Simulation summary

a-InGaZnO4 (low density, 5.24 g/cc), O atom (bonded to 2 Ga and 1 Zn; to 2 Ga and 2 Zn without the defect; 2.70 Å from the defect) at an O vacancy holding two H (charge 0; as two H on metals; the missing O was bonded to 2 Ga and 1 Zn; nearest metals Ga at 1.7 Å, Ga at 1.9 Å, Zn at 3.4 Å, In at 3.9 Å and Ga at 4.1 Å) by LAK on r2SCAN geometries (remark: such values missed their lab check; a learned potential made the glass) → NQCC C_Q for ¹⁷O -4.14 MHz